First-principles data

orthorhombic Cu3Sn (space group Pmmn), D0ₐ-type (b < c < a), shear on the (010) plane in the [100] direction, all other stresses relaxed to zero; PBEsol; true shear stress at a shear strain of 1.4% 0.87 GPa; true shear stress at a shear strain of 3.5% 2.08 GPa; true shear stress at a shear strain of 7% 3.74 GPa; true shear stress at a shear strain of 10.5% 5.05 GPa; true shear stress at a shear strain of 14% 5.57 GPa; true shear stress at a shear strain of 17.5% 5.74 GPa
cubic CeO2 (space group Fm-3m), C1 fluorite lattice, fully relaxed shear along [100] on the (001) plane; r2SCAN (remark: past the first instability in r2SCAN); true shear stress at a shear strain of 49% 16.4 GPa